Simulation summary

Calculations on Mg2WO5 in Cmcm (start: r²SCAN) with G0W0@r2SCAN yield a least direct gap by G0W0 from r2SCAN of 5.10 eV and an excess of the least direct gap over the band gap by G0W0 from r2SCAN of 0.38 eV.

Calculations on Cu$_3$O$_8$P$_2$ in P$\bar{1}$, No. 2 with r2SCAN yield a shear modulus of 48 GPa and a Young's modulus of 119 GPa.

With HSE06, we obtain for ordered Mg$_{0.25}$Zn$_{0.75}$Se in P$\bar{4}$3m, No. 215 a calculated least direct gap of 2.69 eV and a calculated band gap with spin-orbit coupling of 2.55 eV.

Calculations on the (21$\bar{3}$1) face of Au$_2$Hg$_3$Sc$_3$ in P$\bar{6}$2m, No. 189 with r2SCAN yield a surface energy of 1.15 J/m2.

Calculations on Cd$_8$OsTe$_{12}$Zn$_3$ in P1, No. 1 with r2SCAN yield a net magnetic moment of 0.00 μB/atom.

With r2SCAN+rVV10, we obtain for zinc at an interstitial site in Ga$_4$Sb$_2$SnTe in I$\bar{4}$2m, No. 121 (remark: with one Ga atom pushed out of its site, with the framework broken) a binding energy of one added Zn atom of -1.33 eV.

Calculations on the (11$\bar{2}$4) face of AlPtTi in P6$_3$/mmc, No. 194 with PBEsol yield a surface energy of 1.94 J/m2.

With r2SCAN+U, we obtain for Mo$_2$O$_3$ in R$\bar{3}$c, No. 167 a bulk modulus of 196 GPa.